Crystal	Case	Theory	Remark	Formation energy of the most stable site plus percolation barrier for migration, charge +1 [eV]
H interstitial in low-density amorphous InGaZnO₄ (4.75 g/cm³)	168-atom model no. 5, E_F = E_CBM, chemical potential from ½H₂	r2SCAN meta-GGA	a learned potential made the glass; the activation energy is too high, to judge by measurements	0.57